Calculated properties

crystal  symmetry  system  functional  remark  result
bare Ru(0001)  -  reaction HfCp2Cl2 → Hf(C5H5)2Cl* + Cl* (HfCp2Cl2 = dichlorobis(cyclopentadienyl)hafnium) at a full inhibitor layer of acetic acid (bound by AcOH → C2H3O2* + ½ H2; 7.6 per nm²), less one molecule per cell,, 1.57 nm² cell  rev-vdW-DF2//r²SCAN+rVV10  not checked against measurements; an unconfirmed saddle  transition-state energy referenced to the reactants at infinite separation 1.51 eV; reaction barrier from the adsorbed state 1.92 eV; inhibitor-induced shift in transition-state energy (inhibited minus uninhibited surface, each at its best site) 3.23 eV
Cu-site Si at the symmetric tilt grain boundary with (101) boundary plane and [010] tilt axis in θ-CuAl2  -  X_Cu substitutional at the GB, distance to GB plane 2.0 Å, one X atom per 0.92 nm²  DFT (r2SCAN)  not checked against measurements; a lower structure of the clean boundary exists  ΔE_seg from a substitutional site in bulk CuAl2 (negative = attractive) 0.22 eV
2×1 reconstruction of the clean Ge(001) surface  -  reaction C2H4(g) → C2H4* (addition to dangling bonds; one C atom bonds to each site) at neighbouring atoms of two dimers in one row (bare Ge and bare Ge), A = 2.56 nm² per surface cell  r²SCAN+rVV10  not checked against measurements  energy of adsorption before reaction, with negative values for bound states -0.74 eV; reaction energy with the separated reactants as the zero of energy, to the product -1.20 eV
reaction Ru(N2)(g) + e⁻ → Ru(g) + N2⁺(g) + 2e⁻  -  -  ωB97M-V//ωB97X-D3(BJ)  not checked against measurements; unsure, as CCSD(T) disagrees; an atom's spin-orbit lowering may be too small  thermodynamic threshold (T = 0 K) 16.54 eV
BAs  F-43m  ISF lying in the (111) plane, hole concentration 10×10²⁰ cm⁻³  LDA on r²SCAN geometries  not checked against measurements  fault energy per unit area 24.5 mJ/m²
bare TiSi2 (001) substrate (C54 phase)  -  reacted MoO2Cl2 (split into ClMoO2 (on Si and Ti) and Cl (on Ti)), θ = 0.64 nm⁻²  r²SCAN on r²SCAN+rVV10 geometries  the thin slab distorts; the surface is metastable, as it has a lower form; other products may be lower  work function Φ of the adsorbate/substrate system 4.26 eV
free-standing (10-10) film of 4 cation layers cut from hexagonal (P-3m1) La2O3  -  indices based on a 3.9 × 3.9 × 6.1 Å unit cell, bare surfaces  r²SCAN+rVV10  not checked against measurements; it may have no barrier to the lower form; only metastable  mean metal–ligand bond distance ⟨d⟩ in metal layer 1 numbered from the termination with the higher vacuum level 2.383 angstrom; mean metal–ligand bond distance ⟨d⟩ in metal layer 2 numbered from the termination with the higher vacuum level 2.441 angstrom; mean metal–ligand bond distance ⟨d⟩ in metal layer 3 numbered from the termination with the higher vacuum level 2.441 angstrom; mean metal–ligand bond distance ⟨d⟩ in metal layer 4 numbered from the termination with the higher vacuum level 2.383 angstrom
β-Si3N4(0001) (Cl: 6.0 nm⁻², NH: 6.0 nm⁻²)  -  etch step (*N)2(*NH)SiCl + HCl(g) → (*N)2SiCl2···*NH2 (HCl adding across the Si-N back bond (to *NH)), simulation cell of 1.50 nm²  rev-vdW-DF2//r²SCAN+rVV10  r2SCAN+rVV10 missed its lab check on barriers  activation energy Ea with respect to the adsorbed reactant state 1.89 eV; ΔE‡ measured from the separated reactants 1.74 eV; reverse barrier height 0.08 eV; overall energy barrier (largest rise from any state to a later one) 1.89 eV
wurtzite AlN  P6_3mc  phosphorus substituting for aluminum, net charge -2, off-centre P in the optimised geometry  DFT (PBEsol)  -  smallest eigenvalue of the on-site force-constant matrix of P 11.5 eV/Å²; P self-force constant in the principal direction of intermediate stiffness 12.9 eV/Å²; largest eigenvalue of the on-site force-constant matrix of P 16.6 eV/Å²
gas-phase reaction TiCp(OH)3 → TiCp(OH)2 + OH  -  -  a collision-limit estimate on ωB97M-V//PBE0-D3(BJ)  not checked against measurements  log10(k∞,max/s⁻¹) at 200 °C -23.1; log10(k∞,max/s⁻¹) at 300 °C -16.0; log10(k∞,max/s⁻¹) at 400 °C -11.0
aqueous Al-N scission with OH⁻ as the etching species (Al(OH)2(H2O)-NHAl(OH)2(H2O) cluster for AlN)  -  3 extra explicit H2O, [etchant] = 1 M, hydrolysis pathway  ωB97M-V/SMD//B3LYP-D4  this method missed its lab check; includes the metal's uptake of water; the metal may hold too few waters; forms with a further bridge, which can be much lower, were left out  ΔG(separated reactants → reactant complex) at 25 °C -56.5 kJ/mol; free energy change from the separate reactants to the Al-N bond-breaking transition state at 25 °C -7.0 kJ/mol; Gibbs energy ΔG of the post-reactive complex relative to the reactants at infinite separation (25 °C) -86.4 kJ/mol
amorphous InGaZnO4 cooled from the melt at 270 K/ps  -  O atom (bonded to 3 Ga; 3.95 Å from the defect) at interstitial H (charge -1; as H on metal; nearest metals Ga at 1.6 Å, Zn at 3.0 Å, In at 3.0 Å, Zn at 3.1 Å and Ga at 3.2 Å)  DFT (r2SCAN)  not checked against measurements; a learned potential made the glass; usually not the lowest form at this charge; includes a lasting rearrangement of the glass; without the cell's charged background, about 0.2 eV higher per unit of positive charge; with the core hole its sign may differ  ΔEB(O 1s, initial state) with respect to the pristine-film O average -0.10 eV; ΔEB(O 1s, initial state) with respect to the same site in the defect-free cell -0.08 eV
In-Zn-O in the amorphous phase (In:Zn at. ratio 1:2)  -  O atom (bonded to 3 In and 2 Zn; 2.98 Å from the defect) at interstitial H (charge -1; as a hydroxyl; nearest metals Zn at 2.4 Å, Zn at 2.5 Å, In at 2.6 Å, In at 2.6 Å and In at 2.8 Å)  DFT (r2SCAN)  not checked against measurements; a learned potential made the glass; it may ionize in a larger cell; metals trap two of the electrons, and in HSE06 such forms are almost never as stable as charge +1; includes a lasting rearrangement of the glass; without the cell's charged background, about 0.2 eV higher per unit of positive charge; with the core hole its sign may differ  ΔEB(O 1s, initial state) with respect to the pristine-film O average -0.43 eV; ΔEB(O 1s, initial state) with respect to the same site in the defect-free cell -0.11 eV
N DB (two Si backbonds) + H near the Si3N4/Si(001) interface  -  4.1 Å into the a-Si3N4 from interface 2  DFT (r2SCAN)  one site in one model; shallow levels aren't counted; a lower structure may be missing  most stable charge state over the full Si bandgap 0.00 e
CH2NH2* fragmentation step giving CH2* + NH2* on a RhAl(110) slab with an Al/Rh mixed termination  -  -  optB88-vdW//rev-vdW-DF2  the same calculation in rev-vdW-DF2 missed its lab check  reaction barrier measured from the adsorbed reactant 1.16 eV
wurtzite Al0.75Sc0.25N with Zn on 18.8% of the cation sites and compensating vacancies on 6.25% of the N sites  -  stress-free, one quasi-random Al27Sc12Zn9N45 cell  r²SCAN+rVV10  this method missed its lab check  k_t² 18.1 %